Relaxed structures from a DFT study of the N-terminated rock-salt TaN(111) / L12 Al3Sc(111) junction

They can include metastable forms and reference structures, such as a clean host or a free molecule. Learned potentials proposed many of the starting structures, and made any amorphous part.

The stack (Al57N52Sc19Ta52), relaxed in r2SCAN under constraints:
180
Lattice="11.384 0 0 -5.692 9.8588 0 0 0 33" pbc="T T F"
Ta 1.751 0.506 6.5
Ta 10.07 1.264 6.5
Ta 7.006 2.022 6.5
Ta 3.941 2.781 6.5
Ta 0.876 3.539 6.5
Ta -2.189 4.297 6.5
Ta 6.13 5.056 6.5
Ta 3.065 5.814 6.5
Ta 0 6.573 6.5
Ta -3.065 7.331 6.5
Ta 5.254 8.089 6.5
Ta 2.189 8.848 6.5
Ta -0.876 9.606 6.5
N 6.568 0.253 7.742
N 3.503 1.011 7.742
N 0.438 1.77 7.742
N 8.757 2.528 7.742
N 5.692 3.286 7.742
N 2.627 4.045 7.742
N -0.438 4.803 7.742
N 7.881 5.561 7.742
N 4.816 6.32 7.742
N 1.751 7.078 7.742
N -1.314 7.836 7.742
N -4.378 8.595 7.742
N 3.941 9.353 7.742
Ta 0 0 8.984
Ta 8.319 0.758 8.984
Ta 5.254 1.517 8.984
Ta 2.189 2.275 8.984
Ta -0.876 3.033 8.984
Ta 7.443 3.792 8.984
Ta 4.378 4.55 8.984
Ta 1.314 5.309 8.984
Ta -1.751 6.067 8.984
Ta 6.568 6.825 8.984
Ta 3.503 7.584 8.984
Ta 0.438 8.342 8.984
Ta -2.627 9.1 8.984
N 10.209 1.322 10.211
N 0.744 3.65 10.228
N 1.68 0.311 10.265
N 6.895 2.154 10.272
N 4.135 2.83 10.268
N -2.263 4.163 10.266
N 6.094 4.816 10.299
N 3.004 5.835 10.308
N 0.256 6.629 10.274
N -3.179 7.508 10.252
N 5.258 8.23 10.27
N 2.162 8.621 10.281
N -0.908 9.572 10.259
Ta 6.655 0.255 11.306
Ta 3.389 1.083 11.324
Ta 2.572 3.888 11.329
Ta -0.609 4.967 11.345
Ta 7.845 5.637 11.307
Ta 4.92 6.345 11.271
Ta -1.323 7.658 11.34
Ta 0.625 1.842 11.375
Ta 8.74 2.326 11.422
Ta 3.797 9.531 11.362
Ta -4.467 8.512 11.695
Ta 5.672 3.234 11.775
Ta 1.787 7.064 11.788
N -0.88 3.03 12.633
N 11.333 0.046 12.685
N 5.187 1.392 12.705
N 7.493 3.788 12.69
N 4.331 4.576 12.7
N 1.285 5.226 12.682
N 3.563 7.627 12.729
N 0.402 8.356 12.697
N -2.639 9.06 12.689
N 8.227 0.695 12.822
N 2.225 2.258 12.785
N -1.86 6.043 12.754
N 6.532 6.689 12.784
Ta -0.924 9.532 14.026
Ta 1.732 0.47 14.105
Ta 10.029 1.262 14.082
Ta 6.943 1.966 14.086
Ta 3.898 2.719 14.115
Ta 0.879 3.551 14.092
Ta -2.196 4.26 14.059
Ta 6.116 4.99 14.072
Ta 3.077 5.787 14.057
Ta -0.057 6.532 14.082
Ta -3.086 7.251 14.08
Ta 5.22 8.099 14.083
Ta 2.175 8.929 14.191
N -0.869 3.024 15.213
N 5.666 9.855 15.242
N 2.148 2.262 15.263
N 7.424 3.69 15.331
N 4.452 4.491 15.321
N 1.346 5.353 15.271
N -1.78 5.959 15.282
N 8.288 0.904 15.362
N 5.136 1.382 15.364
N 3.493 7.557 15.384
N 0.388 8.296 15.352
N -2.686 8.944 15.385
N 6.47 6.796 15.457
Sc 1.682 7.017 16.506
Al 8.042 2.307 16.683
Al 4.792 7.349 16.842
Al -3.736 7.841 16.765
Sc -0.99 9.217 16.761
Sc 6.478 4.915 16.896
Al -0.694 2.824 17.037
Al 3.612 4.709 17.003
Al 0.28 0.118 17.062
Al 5.057 2.23 17.056
Al 2.069 2.363 17.095
Al -1.93 5.655 17.101
Al 3.423 8.241 19.146
Al 2.105 0.729 19.227
Al 7.732 0.768 19.176
Sc 9.17 3.348 19.232
Al 2.119 5.727 19.194
Al 4.938 5.734 19.22
Al -2.191 8.146 19.213
Al 4.939 0.73 19.318
Al 10.492 0.847 19.296
Sc 3.544 3.208 19.319
Al 6.375 3.24 19.253
Al 0.686 3.287 19.298
Al -0.585 5.704 19.315
Al 7.726 5.769 19.284
Sc 6.271 8.226 19.259
Sc 0.646 8.176 19.434
Sc 0.662 1.61 21.643
Sc 6.351 1.63 21.644
Sc -2.178 6.549 21.618
Sc 3.524 6.554 21.615
Al 3.507 1.593 21.671
Al 9.188 1.636 21.662
Al -0.756 4.081 21.672
Al 2.089 4.087 21.667
Al 4.95 4.095 21.672
Al 7.772 4.1 21.662
Al 0.683 6.538 21.711
Al 6.349 6.558 21.673
Al -3.605 9.014 21.65
Al -0.772 9.014 21.712
Al 2.107 9.033 21.68
Al 4.907 9.027 21.654
Al -0.757 2.443 24.053
Al 2.089 2.443 24.053
Al 4.935 2.443 24.053
Al 7.781 2.443 24.053
Al -2.18 4.908 24.053
Sc 0.666 4.908 24.053
Al 3.512 4.908 24.053
Sc 6.358 4.908 24.053
Al -3.603 7.372 24.053
Al -0.757 7.372 24.053
Al 2.089 7.372 24.053
Al 4.935 7.372 24.053
Al -5.026 9.837 24.053
Sc -2.18 9.837 24.053
Al 0.666 9.837 24.053
Sc 3.512 9.837 24.053
Al 2.089 0.8 26.426
Al 4.935 0.8 26.426
Al 7.781 0.8 26.426
Al 10.627 0.8 26.426
Al 0.666 3.265 26.426
Sc 3.512 3.265 26.426
Al 6.358 3.265 26.426
Sc 9.204 3.265 26.426
Al -0.757 5.729 26.426
Al 2.089 5.729 26.426
Al 4.935 5.729 26.426
Al 7.781 5.729 26.426
Al -2.18 8.194 26.426
Sc 0.666 8.194 26.426
Al 3.512 8.194 26.426
Sc 6.358 8.194 26.426

The stack (Al57N52Sc19Ta52), relaxed in r2SCAN under constraints:
180
Lattice="11.384 0 0 -5.692 9.8588 0 0 0 33" pbc="T T F"
Ta 1.751 0.506 6.5
Ta 10.07 1.264 6.5
Ta 7.006 2.022 6.5
Ta 3.941 2.781 6.5
Ta 0.876 3.539 6.5
Ta -2.189 4.297 6.5
Ta 6.13 5.056 6.5
Ta 3.065 5.814 6.5
Ta 0 6.573 6.5
Ta -3.065 7.331 6.5
Ta 5.254 8.089 6.5
Ta 2.189 8.848 6.5
Ta -0.876 9.606 6.5
N 6.568 0.253 7.742
N 3.503 1.011 7.742
N 0.438 1.77 7.742
N 8.757 2.528 7.742
N 5.692 3.286 7.742
N 2.627 4.045 7.742
N -0.438 4.803 7.742
N 7.881 5.561 7.742
N 4.816 6.32 7.742
N 1.751 7.078 7.742
N -1.314 7.836 7.742
N -4.378 8.595 7.742
N 3.941 9.353 7.742
Ta 0 0 8.984
Ta 8.319 0.758 8.984
Ta 5.254 1.517 8.984
Ta 2.189 2.275 8.984
Ta -0.876 3.033 8.984
Ta 7.443 3.792 8.984
Ta 4.378 4.55 8.984
Ta 1.314 5.309 8.984
Ta -1.751 6.067 8.984
Ta 6.568 6.825 8.984
Ta 3.503 7.584 8.984
Ta 0.438 8.342 8.984
Ta -2.627 9.1 8.984
N 5.223 8.071 10.118
N 1.845 0.545 10.226
N 9.958 1.309 10.206
N 7.106 1.922 10.242
N 3.791 2.891 10.188
N 0.887 3.415 10.211
N 6.186 5.042 10.209
N 3.139 5.826 10.236
N -0.076 6.662 10.202
N -3.096 7.344 10.239
N -0.82 9.49 10.243
N -2.039 4.322 10.256
N 2.161 8.868 10.253
Ta 5.636 3.169 11.294
Ta 3.717 1.08 11.402
Ta 0.32 1.594 11.502
Ta -0.114 4.88 11.501
Ta 4.968 6.38 11.498
Ta 1.693 7.021 11.513
Ta -4.549 8.711 11.474
Ta 4.023 9.283 11.53
Ta 8.787 2.626 11.622
Ta 2.548 4.106 11.616
Ta 7.928 5.513 11.562
Ta -1.405 7.791 11.648
Ta 6.532 0.243 11.741
N 2.166 2.197 12.539
N 4.456 4.582 12.617
N -2.731 9.227 12.604
N 8.276 0.729 12.731
N -0.675 3.144 12.69
N 7.347 3.604 12.706
N -1.593 5.953 12.697
N 6.574 6.948 12.705
N 0.482 8.271 12.735
N 5.279 1.667 12.84
N 3.627 7.548 12.786
N 5.565 9.736 12.916
N 1.553 5.492 12.965
Ta 6.287 5.044 13.821
Ta -3.037 7.348 13.824
Ta 1.701 0.573 13.9
Ta 9.971 1.413 13.876
Ta 3.817 2.897 13.915
Ta -2.205 4.275 13.856
Ta -0.929 9.572 13.882
Ta 1.122 3.591 13.972
Ta 0.008 6.603 14.071
Ta 6.926 1.802 14.202
Ta 3.082 6.213 14.365
Ta 4.982 8.306 14.418
N 5.072 6.253 14.909
N 3.401 1.051 14.962
N 0.471 1.842 14.968
N -4.396 8.662 14.973
N 5.666 3.389 15.093
N 7.93 5.589 15.082
N 8.75 2.618 15.174
N -0.339 4.762 15.183
N -1.482 7.703 15.203
N 6.195 0.33 15.344
N 2.842 4.191 15.274
N 1.545 7.166 15.407
N 3.912 9.745 15.387
Sc 7.365 3.902 16.485
Ta 3.024 8.183 16.467
Sc 0.063 8.386 16.469
Al 9.021 1.29 16.633
Al 4.343 3.811 16.554
Sc 1.441 5.217 16.579
Al -2.628 6.591 16.559
Al -1.136 3.986 16.742
Al 5.21 6.557 16.748
Al 3.178 1.264 16.802
Al 0.384 1.591 16.817
Al -4.241 8.803 16.817
Al 6.05 1.359 16.918
Al -2.665 4.804 18.942
Al 5.833 4.81 18.885
Al 2.952 9.73 18.943
Sc 4.485 2.315 19.046
Sc -1.201 2.352 19.043
Al 1.677 2.399 18.994
Al 7.346 2.374 19.043
Al 3.025 4.81 19.045
Sc -4.118 7.218 19.029
Al -1.224 7.233 18.989
Al -2.637 9.646 19.023
Al -5.553 9.716 18.996
Al 0.201 4.813 19.116
Al 4.355 7.373 19.054
Al 0.156 9.665 19.142
Sc 1.583 7.252 19.192
Sc 1.611 0.691 21.401
Al 4.455 0.675 21.434
Sc 7.31 0.692 21.41
Al 10.151 0.671 21.41
Al 0.2 3.161 21.432
Al 3.035 3.161 21.423
Al 5.892 3.16 21.43
Al 8.723 3.155 21.442
Sc -1.258 5.614 21.398
Sc 4.459 5.625 21.372
Al 7.29 5.601 21.414
Al -2.662 8.078 21.421
Al 5.869 8.091 21.425
Al 1.607 5.598 21.491
Al 0.169 8.077 21.492
Al 3.044 8.098 21.469
Al 0.186 1.508 23.821
Al 3.032 1.508 23.821
Al 5.878 1.508 23.821
Al 8.724 1.508 23.821
Al -1.237 3.973 23.821
Sc 1.609 3.973 23.821
Al 4.455 3.973 23.821
Sc 7.301 3.973 23.821
Al -2.66 6.437 23.821
Al 0.186 6.437 23.821
Al 3.032 6.437 23.821
Al 5.878 6.437 23.821
Al -4.083 8.902 23.821
Sc -1.237 8.902 23.821
Al 1.609 8.902 23.821
Sc 4.455 8.902 23.821
Sc -1.237 2.33 26.194
Al 1.609 2.33 26.194
Sc 4.455 2.33 26.194
Al 7.301 2.33 26.194
Al -2.66 4.794 26.194
Al 0.186 4.794 26.194
Al 3.032 4.794 26.194
Al 5.878 4.794 26.194
Sc -4.083 7.259 26.194
Al -1.237 7.259 26.194
Sc 1.609 7.259 26.194
Al 4.455 7.259 26.194
Al -5.506 9.724 26.194
Al -2.66 9.724 26.194
Al 0.186 9.724 26.194
Al 3.032 9.724 26.194

The stack (Al57N52Sc19Ta52), relaxed in r2SCAN under constraints:
180
Lattice="11.384 0 0 -5.692 9.8588 0 0 0 33" pbc="T T F"
Ta 1.751 0.506 6.5
Ta 10.07 1.264 6.5
Ta 7.006 2.022 6.5
Ta 3.941 2.781 6.5
Ta 0.876 3.539 6.5
Ta -2.189 4.297 6.5
Ta 6.13 5.056 6.5
Ta 3.065 5.814 6.5
Ta 0 6.573 6.5
Ta -3.065 7.331 6.5
Ta 5.254 8.089 6.5
Ta 2.189 8.848 6.5
Ta -0.876 9.606 6.5
N 6.568 0.253 7.742
N 3.503 1.011 7.742
N 0.438 1.77 7.742
N 8.757 2.528 7.742
N 5.692 3.286 7.742
N 2.627 4.045 7.742
N -0.438 4.803 7.742
N 7.881 5.561 7.742
N 4.816 6.32 7.742
N 1.751 7.078 7.742
N -1.314 7.836 7.742
N -4.378 8.595 7.742
N 3.941 9.353 7.742
Ta 0 0 8.984
Ta 8.319 0.758 8.984
Ta 5.254 1.517 8.984
Ta 2.189 2.275 8.984
Ta -0.876 3.033 8.984
Ta 7.443 3.792 8.984
Ta 4.378 4.55 8.984
Ta 1.314 5.309 8.984
Ta -1.751 6.067 8.984
Ta 6.568 6.825 8.984
Ta 3.503 7.584 8.984
Ta 0.438 8.342 8.984
Ta -2.627 9.1 8.984
N 5.272 8.086 10.101
N 1.837 0.533 10.225
N 9.957 1.294 10.219
N 7.099 1.905 10.235
N 3.785 2.896 10.205
N 0.886 3.414 10.212
N -2.036 4.32 10.248
N 6.162 5.105 10.222
N 3.106 5.783 10.203
N -0.063 6.663 10.215
N -3.123 7.34 10.235
N 2.128 8.887 10.248
N -0.825 9.481 10.239
Ta 5.652 3.208 11.268
Ta 3.715 1.069 11.389
Ta 0.329 1.596 11.504
Ta -0.124 4.877 11.499
Ta 4.828 6.451 11.485
Ta 1.743 7.032 11.515
Ta -4.557 8.725 11.513
Ta 3.972 9.223 11.515
Ta 8.76 2.63 11.612
Ta 2.529 4.111 11.622
Ta 7.94 5.505 11.564
Ta -1.448 7.789 11.634
Ta 6.501 0.242 11.751
N 2.172 2.206 12.541
N 4.439 4.586 12.607
N -2.746 9.233 12.614
N 8.25 0.736 12.73
N -0.702 3.141 12.684
N 7.329 3.617 12.709
N -1.587 5.956 12.694
N 6.534 6.908 12.654
N 0.435 8.257 12.717
N 5.251 1.698 12.818
N 3.571 7.57 12.853
N 5.501 9.735 12.909
N 1.523 5.505 12.971
Ta 6.254 5.051 13.813
Ta -3.063 7.338 13.811
Ta 1.659 0.583 13.884
Ta 9.934 1.423 13.878
Ta 3.787 2.901 13.932
Ta -2.231 4.292 13.86
Ta -0.958 9.591 13.879
Ta 1.09 3.599 13.969
Ta -0.017 6.617 14.076
Ta 6.888 1.805 14.191
Ta 3.052 6.216 14.386
Ta 4.949 8.322 14.435
N 5.05 6.268 14.908
N 3.37 1.063 14.957
N 0.435 1.845 14.964
N -4.426 8.66 14.957
N 5.636 3.399 15.096
N 7.901 5.598 15.082
N 8.71 2.622 15.164
N -0.368 4.773 15.183
N -1.509 7.711 15.195
N 6.16 0.343 15.346
N 2.812 4.19 15.28
N 1.509 7.179 15.416
N 3.872 9.756 15.393
Sc 7.34 3.911 16.478
Ta 2.991 8.191 16.478
Sc 0.025 8.399 16.471
Al 8.99 1.308 16.635
Al 4.313 3.816 16.561
Sc 1.413 5.224 16.585
Al -2.66 6.603 16.559
Al 3.145 1.269 16.797
Al 0.353 1.601 16.813
Al -1.16 4.011 16.753
Al 5.17 6.559 16.751
Al -4.269 8.81 16.805
Al 6.017 1.374 16.917
Al -2.697 4.814 18.946
Al 5.805 4.818 18.886
Al 2.925 9.742 18.949
Sc 4.455 2.322 19.047
Sc -1.23 2.363 19.042
Al 1.649 2.41 18.989
Al 7.317 2.383 19.042
Al 2.997 4.82 19.048
Sc -4.147 7.229 19.027
Al -1.253 7.242 18.99
Al -5.58 9.726 18.989
Al -2.666 9.655 19.021
Al 0.172 4.824 19.119
Al 4.328 7.385 19.06
Al 0.129 9.676 19.142
Sc 1.554 7.263 19.194
Sc 1.582 0.702 21.398
Al 4.426 0.685 21.434
Sc 7.28 0.702 21.41
Al 10.122 0.681 21.408
Al 0.171 3.172 21.432
Al 3.006 3.171 21.423
Al 5.863 3.17 21.43
Al 8.694 3.165 21.441
Sc -1.287 5.625 21.399
Sc 4.43 5.635 21.374
Al 7.261 5.612 21.414
Al -2.692 8.089 21.42
Al 5.84 8.102 21.424
Al 1.578 5.609 21.492
Al 0.139 8.087 21.492
Al 3.015 8.108 21.47
Al 0.157 1.519 23.82
Al 3.003 1.519 23.82
Al 5.849 1.519 23.82
Al 8.695 1.519 23.82
Al -1.266 3.984 23.82
Sc 1.58 3.984 23.82
Al 4.426 3.984 23.82
Sc 7.272 3.984 23.82
Al -2.689 6.448 23.82
Al 0.157 6.448 23.82
Al 3.003 6.448 23.82
Al 5.849 6.448 23.82
Al -4.112 8.913 23.82
Sc -1.266 8.913 23.82
Al 1.58 8.913 23.82
Sc 4.426 8.913 23.82
Sc -1.266 2.341 26.193
Al 1.58 2.341 26.193
Sc 4.426 2.341 26.193
Al 7.272 2.341 26.193
Al -2.689 4.805 26.193
Al 0.157 4.805 26.193
Al 3.003 4.805 26.193
Al 5.849 4.805 26.193
Sc -4.112 7.27 26.193
Al -1.266 7.27 26.193
Sc 1.58 7.27 26.193
Al 4.426 7.27 26.193
Al -5.535 9.735 26.193
Al -2.689 9.735 26.193
Al 0.157 9.735 26.193
Al 3.003 9.735 26.193

The stack (Al57N52Sc19Ta52), relaxed in r2SCAN under constraints:
180
Lattice="11.384 0 0 -5.692 9.8588 0 0 0 33" pbc="T T F"
Ta 1.751 0.506 6.5
Ta 10.07 1.264 6.5
Ta 7.006 2.022 6.5
Ta 3.941 2.781 6.5
Ta 0.876 3.539 6.5
Ta -2.189 4.297 6.5
Ta 6.13 5.056 6.5
Ta 3.065 5.814 6.5
Ta 0 6.573 6.5
Ta -3.065 7.331 6.5
Ta 5.254 8.089 6.5
Ta 2.189 8.848 6.5
Ta -0.876 9.606 6.5
N 6.568 0.253 7.742
N 3.503 1.011 7.742
N 0.438 1.77 7.742
N 8.757 2.528 7.742
N 5.692 3.286 7.742
N 2.627 4.045 7.742
N -0.438 4.803 7.742
N 7.881 5.561 7.742
N 4.816 6.32 7.742
N 1.751 7.078 7.742
N -1.314 7.836 7.742
N -4.378 8.595 7.742
N 3.941 9.353 7.742
Ta 0 0 8.984
Ta 8.319 0.758 8.984
Ta 5.254 1.517 8.984
Ta 2.189 2.275 8.984
Ta -0.876 3.033 8.984
Ta 7.443 3.792 8.984
Ta 4.378 4.55 8.984
Ta 1.314 5.309 8.984
Ta -1.751 6.067 8.984
Ta 6.568 6.825 8.984
Ta 3.503 7.584 8.984
Ta 0.438 8.342 8.984
Ta -2.627 9.1 8.984
N 1.751 0.506 10.227
N 10.07 1.264 10.227
N 7.006 2.022 10.227
N 3.941 2.781 10.227
N 0.876 3.539 10.227
N -2.189 4.297 10.227
N 6.13 5.056 10.227
N 3.065 5.814 10.227
N 0 6.573 10.227
N -3.065 7.331 10.227
N 5.254 8.089 10.227
N 2.189 8.848 10.227
N -0.876 9.606 10.227
Ta 6.568 0.253 11.469
Ta 3.503 1.011 11.469
Ta 0.438 1.77 11.469
Ta 8.757 2.528 11.469
Ta 5.692 3.286 11.469
Ta 2.627 4.045 11.469
Ta -0.438 4.803 11.469
Ta 7.881 5.561 11.469
Ta 4.816 6.32 11.469
Ta 1.751 7.078 11.469
Ta -1.314 7.836 11.469
Ta -4.378 8.595 11.469
Ta 3.941 9.353 11.469
N 0 0 12.711
N 8.319 0.758 12.711
N 5.254 1.517 12.711
N 2.189 2.275 12.711
N -0.876 3.033 12.711
N 7.443 3.792 12.711
N 4.378 4.55 12.711
N 1.314 5.309 12.711
N -1.751 6.067 12.711
N 6.568 6.825 12.711
N 3.503 7.584 12.711
N 0.438 8.342 12.711
N -2.627 9.1 12.711
Ta 3.992 2.777 13.85
Ta 0.845 3.497 13.853
Ta 3.043 5.864 13.852
Ta -3.064 7.333 13.884
Ta 1.707 0.547 13.985
Ta -2.124 4.3 13.959
Ta 6.12 4.999 13.982
Ta 0.059 6.594 13.983
Ta 5.226 8.038 13.955
Ta -0.907 9.657 13.954
Ta 10.222 1.287 14.068
Ta 6.914 2.14 14.065
Ta 2.133 8.712 14.07
N 7.893 5.581 15.025
N -1.336 7.837 15.025
N -4.367 8.576 15.026
N 6.501 0.262 15.09
N 8.797 2.583 15.089
N 2.629 4.045 15.113
N 3.967 9.294 15.089
N 3.441 1.133 15.167
N 5.526 3.441 15.247
N -0.304 4.799 15.168
N 4.745 6.207 15.166
N 0.658 1.836 15.253
N 1.7 6.856 15.251
Al 2.264 2.307 16.307
Al 4.318 4.6 16.304
Al 1.3 5.232 16.308
Sc 5.179 1.654 16.455
Sc -0.715 3.03 16.459
Sc 3.422 7.45 16.456
Al 9.925 0.166 16.85
Al 8.03 2.451 16.849
Al 8.129 5.332 16.836
Al -1.235 8.168 16.836
Al -4.705 8.497 16.836
Al 1.309 9.523 16.85
Sc 2.626 4.049 18.739
Al 1.161 1.59 18.886
Al 5.487 4.011 18.884
Al -1.629 6.485 18.924
Al 1.228 6.547 18.884
Al 6.863 6.514 18.926
Al -3.049 9.007 18.923
Al 6.814 1.562 19.019
Al 9.764 1.664 19.021
Al 2.685 8.918 19.021
Al 4.011 1.57 19.074
Sc 8.322 4.041 19.137
Al -0.213 4.087 19.075
Al 4.077 6.489 19.078
Sc -0.217 8.985 19.137
Sc 5.465 8.977 19.137
Al 1.207 3.239 21.342
Al 4.035 3.227 21.34
Al 2.631 5.681 21.341
Al -0.216 0.796 21.424
Sc 2.604 0.753 21.38
Al 5.454 0.773 21.449
Sc 8.316 0.763 21.357
Al -1.626 3.236 21.449
Al 6.863 3.214 21.424
Al -3.065 5.709 21.424
Sc -0.219 5.716 21.381
Sc 5.49 5.678 21.381
Al -4.477 8.146 21.424
Al -1.661 8.15 21.423
Al 1.228 8.137 21.425
Al 4.047 8.136 21.45
Sc -0.223 2.406 23.793
Al 2.623 2.406 23.793
Sc 5.469 2.406 23.793
Al 8.315 2.406 23.793
Al -1.646 4.87 23.793
Al 1.2 4.87 23.793
Al 4.046 4.87 23.793
Al 6.892 4.87 23.793
Sc -3.069 7.335 23.793
Al -0.223 7.335 23.793
Sc 2.623 7.335 23.793
Al 5.469 7.335 23.793
Al -4.492 9.8 23.793
Al -1.646 9.8 23.793
Al 1.2 9.8 23.793
Al 4.046 9.8 23.793
Al 1.2 1.584 26.166
Al 4.046 1.584 26.166
Al 6.892 1.584 26.166
Al 9.738 1.584 26.166
Al -0.223 4.049 26.166
Sc 2.623 4.049 26.166
Al 5.469 4.049 26.166
Sc 8.315 4.049 26.166
Al -1.646 6.514 26.166
Al 1.2 6.514 26.166
Al 4.046 6.514 26.166
Al 6.892 6.514 26.166
Al -3.069 8.978 26.166
Sc -0.223 8.978 26.166
Al 2.623 8.978 26.166
Sc 5.469 8.978 26.166

The stack (Al57N52Sc19Ta52), relaxed in r2SCAN under constraints:
180
Lattice="11.384 0 0 -5.692 9.8588 0 0 0 33" pbc="T T F"
Ta 1.751 0.506 6.5
Ta 10.07 1.264 6.5
Ta 7.006 2.022 6.5
Ta 3.941 2.781 6.5
Ta 0.876 3.539 6.5
Ta -2.189 4.297 6.5
Ta 6.13 5.056 6.5
Ta 3.065 5.814 6.5
Ta 0 6.573 6.5
Ta -3.065 7.331 6.5
Ta 5.254 8.089 6.5
Ta 2.189 8.848 6.5
Ta -0.876 9.606 6.5
N 6.568 0.253 7.742
N 3.503 1.011 7.742
N 0.438 1.77 7.742
N 8.757 2.528 7.742
N 5.692 3.286 7.742
N 2.627 4.045 7.742
N -0.438 4.803 7.742
N 7.881 5.561 7.742
N 4.816 6.32 7.742
N 1.751 7.078 7.742
N -1.314 7.836 7.742
N -4.378 8.595 7.742
N 3.941 9.353 7.742
Ta 0 0 8.984
Ta 8.319 0.758 8.984
Ta 5.254 1.517 8.984
Ta 2.189 2.275 8.984
Ta -0.876 3.033 8.984
Ta 7.443 3.792 8.984
Ta 4.378 4.55 8.984
Ta 1.314 5.309 8.984
Ta -1.751 6.067 8.984
Ta 6.568 6.825 8.984
Ta 3.503 7.584 8.984
Ta 0.438 8.342 8.984
Ta -2.627 9.1 8.984
N 1.751 0.506 10.227
N 10.07 1.264 10.227
N 7.006 2.022 10.227
N 3.941 2.781 10.227
N 0.876 3.539 10.227
N -2.189 4.297 10.227
N 6.13 5.056 10.227
N 3.065 5.814 10.227
N 0 6.573 10.227
N -3.065 7.331 10.227
N 5.254 8.089 10.227
N 2.189 8.848 10.227
N -0.876 9.606 10.227
Ta 6.568 0.253 11.469
Ta 3.503 1.011 11.469
Ta 0.438 1.77 11.469
Ta 8.757 2.528 11.469
Ta 5.692 3.286 11.469
Ta 2.627 4.045 11.469
Ta -0.438 4.803 11.469
Ta 7.881 5.561 11.469
Ta 4.816 6.32 11.469
Ta 1.751 7.078 11.469
Ta -1.314 7.836 11.469
Ta -4.378 8.595 11.469
Ta 3.941 9.353 11.469
N 0 0 12.711
N 8.319 0.758 12.711
N 5.254 1.517 12.711
N 2.189 2.275 12.711
N -0.876 3.033 12.711
N 7.443 3.792 12.711
N 4.378 4.55 12.711
N 1.314 5.309 12.711
N -1.751 6.067 12.711
N 6.568 6.825 12.711
N 3.503 7.584 12.711
N 0.438 8.342 12.711
N -2.627 9.1 12.711
Ta 7.047 2.043 13.921
Ta 3.932 2.793 13.88
Ta 6.128 5.055 13.874
Ta -3.091 7.368 13.909
Ta 2.2 8.87 13.887
Ta -0.846 9.6 13.914
Ta 1.666 0.602 14.045
Ta 10.079 1.237 14
Ta -2.232 4.188 13.981
Ta 2.903 5.937 14.019
Ta 5.371 8.095 13.966
Ta 0.82 3.397 14.092
Ta 0.083 6.594 14.107
N 5.695 3.3 14.935
N 3.533 1.034 15.01
N 2.613 4.059 15.027
N 7.858 5.545 14.976
N 4.817 6.315 14.96
N 6.601 0.297 15.109
N -1.392 7.919 15.128
N -0.499 4.774 15.213
N -4.233 8.584 15.224
N 3.957 9.239 15.185
N 8.632 2.387 15.251
N 1.839 7.233 15.263
N 0.425 1.738 15.361
Sc -1.029 2.956 16.402
Sc -5.603 9.749 16.403
Al 3.153 8.067 16.541
Sc 0.345 8.433 16.467
Al 7.524 1.273 16.59
Al -2.719 8.26 16.594
Al 3.931 1.101 16.843
Al 5.736 3.403 16.812
Al 7.633 5.692 16.826
Al -0.779 5.79 16.823
Al 4.836 5.976 16.816
Al 2.975 3.882 16.869
Al 9.04 1.819 18.946
Al 1.915 9.239 18.856
Al -3.798 9.281 18.938
Sc 6.121 1.796 19.044
Al 7.575 4.216 19.028
Sc -2.369 6.734 19.023
Al 0.483 6.817 19.023
Sc 3.331 6.785 19.045
Al 6.192 6.822 18.991
Al -1.008 9.233 18.965
Sc 0.479 1.853 19.124
Al -0.963 4.248 19.077
Al 1.806 4.364 19.11
Al 4.759 9.254 19.095
Al 3.271 2.007 19.174
Al 4.71 4.311 19.165
Sc 3.304 0.194 21.396
Al 6.143 0.177 21.416
Sc 8.976 0.2 21.39
Al 7.58 2.658 21.429
Al -2.387 5.114 21.43
Sc 0.45 5.148 21.443
Al -3.813 7.603 21.42
Al -0.965 7.597 21.43
Al 1.877 7.608 21.43
Al 4.739 7.611 21.441
Al 0.454 0.189 21.455
Al -0.978 2.662 21.463
Al 1.872 2.675 21.482
Al 4.745 2.664 21.479
Al 3.309 5.139 21.456
Sc 6.167 5.143 21.451
Al 1.883 1.023 23.829
Al 4.729 1.023 23.829
Al 7.575 1.023 23.829
Al 10.421 1.023 23.829
Al 0.46 3.488 23.829
Sc 3.306 3.488 23.829
Al 6.152 3.488 23.829
Sc 8.998 3.488 23.829
Al -0.963 5.953 23.829
Al 1.883 5.953 23.829
Al 4.729 5.953 23.829
Al 7.575 5.953 23.829
Al -2.386 8.417 23.829
Sc 0.46 8.417 23.829
Al 3.306 8.417 23.829
Sc 6.152 8.417 23.829
Sc 0.46 1.845 26.202
Al 3.306 1.845 26.202
Sc 6.152 1.845 26.202
Al 8.998 1.845 26.202
Al -0.963 4.31 26.202
Al 1.883 4.31 26.202
Al 4.729 4.31 26.202
Al 7.575 4.31 26.202
Sc -2.386 6.774 26.202
Al 0.46 6.774 26.202
Sc 3.306 6.774 26.202
Al 6.152 6.774 26.202
Al -3.809 9.239 26.202
Al -0.963 9.239 26.202
Al 1.883 9.239 26.202
Al 4.729 9.239 26.202
